{"formula": "zinc- and zirconium-codoped wurtzite Al0.75Sc0.25N, with 2.08% and 2.08% of cation sites occupied, respectively", "case": "fully relaxed, one Al34Sc12ZrZnN48 SQS, uniform switching through the layered hexagonal (P6_3/mmc) structure", "xc": "GGA-PBEsol", "remark": "the same calculation in r2SCAN+rVV10 missed its lab check; real films switch at far lower fields", "intrinsic Ec from the steepest slope of the path (forward) [MV/cm]": 12.7, "intrinsic coercive field from max. dE/dP along the path, backward switching [MV/cm]": 11.9}
{"formula": "Pca2₁ HfO2 with 12.5% Y on cation sites, compensated by vacancies on 3.12% of O sites", "case": "Hf28Y4O62 SQS (one configuration), (111) film strained biaxially by 0%, collective polarization reversal with role reversal of polar and spacer layers", "xc": "r²SCAN", "remark": "the same calculation in r2SCAN+rVV10 missed its lab check; real films switch at far lower fields", "intrinsic Ec from the steepest slope of the path (forward) [MV/cm]": 9.5, "intrinsic coercive field from max. dE/dP along the path, backward switching [MV/cm]": 3.4}
{"formula": "polar orthorhombic (Pca21) HfO2 with Sc on 6.25% of the cation sites and compensating vacancies on 1.56% of the O sites", "case": "(001) film at -1% biaxial strain, one quasi-random Hf30Sc2O63 cell, uniform polarization reversal with oxygen crossing the cation planes, through Pbcm", "xc": "DFT-LDA", "remark": "the same calculation in r2SCAN+rVV10 missed its lab check; real films switch at far lower fields", "intrinsic Ec from the steepest slope of the path (forward) [MV/cm]": 22.3, "intrinsic coercive field from max. dE/dP along the path, backward switching [MV/cm]": 23.1}
{"formula": "Pca2₁ Hf0.5Zr0.5O2", "case": "Hf16Zr16O64 SQS (one configuration), (011) film strained biaxially by +3%, collective polarization reversal with role reversal of polar and spacer layers", "xc": "GGA-PBEsol", "remark": "the same calculation in r2SCAN+rVV10 missed its lab check; real films switch at far lower fields", "intrinsic Ec from the steepest slope of the path (forward) [MV/cm]": 8.8, "intrinsic coercive field from max. dE/dP along the path, backward switching [MV/cm]": 8.6}